Simulation summary

We ran r2SCAN+rVV10 shifted to the HSE06 gap on Li2PoBr6 in P-31m and found that its onset of direct absorption at 1 per μm is 3.49 eV, its computed onset above band gap is 0.02 eV, its onset of direct absorption at 10 per μm is 3.62 eV, its direct absorption at 589 nm is 0.00 per μm and its efficiency of an ideal solar cell 0.5 μm thick by direct absorption is 1.3 %.
When SnF4 in P2_1/c, monoclinic is calculated with r2SCAN+rVV10 shifted to the HSE06 gap, the onset of direct absorption at 1 per μm is 6.10 eV, the computed onset above band gap is 0.20 eV, the onset of direct absorption at 10 per μm is 7.39 eV, the direct absorption at 589 nm is 0.00 per μm and the efficiency of an ideal solar cell 0.5 μm thick by direct absorption is 0.0 %.
We ran r2SCAN shifted to the HSE06 gap on Tl2B4O7 in P-1, triclinic and found that its onset of direct absorption at 1 per μm is 4.39 eV, its computed onset above band gap is 0.19 eV, its onset of direct absorption at 10 per μm is 4.62 eV, its direct absorption at 589 nm is 0.00 per μm and its efficiency of an ideal solar cell 0.5 μm thick by direct absorption is 0.0 %.
We ran r2SCAN+rVV10 shifted to the HSE06 gap on KCd2Cl5 in Cmcm, orthorhombic and found that its onset of direct absorption at 1 per μm is 4.91 eV, its computed onset above band gap is 0.75 eV, its onset of direct absorption at 10 per μm is 5.46 eV, its direct absorption at 589 nm is 0.00 per μm and its efficiency of an ideal solar cell 0.5 μm thick by direct absorption is 0.0 %.